PbSnO₃ in Pm-3m, on the lattice of PbTiO3
functional: r2SCAN+rVV10
CBM effective mass: 0.29 m0

Zr₃HfO₈ in Pmm2
functional: DFT (LDA)
CBM effective mass: 0.77 m0

Na2HgBr4 in Cmmm
functional: BEEF-vdW
CBM effective mass: 0.43 m0

NiO in R-3m, -0.75% uniaxial strain along [1-100]
functional: TM
remark: doubtful
CBM effective mass: 0.98 m0

CsRbAu2SSe in Amm2
functional: DFT-PBEsol
CBM effective mass: 0.25 m0

CoRh₃Sb₄S₄ in R3
functional: DFT-PBEsol
remark: doubtful
CBM effective mass: 0.51 m0

CuAg3Hg2Si2S8 in P1, at 0.5 GPa
functional: DFT-PBEsol
CBM effective mass: 0.15 m0

Ag₂SbInSe₄ in Ama2
functional: EV93
CBM effective mass: 0.35 m0

HfGeO₄ in C2/m
functional: DFT-r2SCAN
CBM effective mass: 0.49 m0

Os2Al3Ga in C2
functional: WC
CBM effective mass: 0.54 m0

NaFeAs₂O₆ in R3
functional: DFT-PBEsol
remark: not the ground state
CBM effective mass: 1.46 m0

RaAs2O6 in P-31m, +2.4% uniaxial strain along [1-100]
functional: DFT-r2SCAN
CBM effective mass: 0.41 m0

NaFeAlH₆ in P312, -1.5% biaxial strain in the (0001) plane
functional: DFT-r2SCAN
CBM effective mass: 1.08 m0

P2-NaCoO2 in P63/mmc, +4.5% shear strain between [1-100] and [0001]
functional: DFT-PBEsol
remark: doubtful
CBM effective mass: 1.05 m0

KTlCdSnS₄ in I222
functional: DFT-PBEsol
remark: doubtful
CBM effective mass: 0.60 m0

TaNbI₆Br₂ in C2
functional: rVV10
remark: doubtful: the gap is so narrow that the bands may be inverted
CBM effective mass: 1.20 m0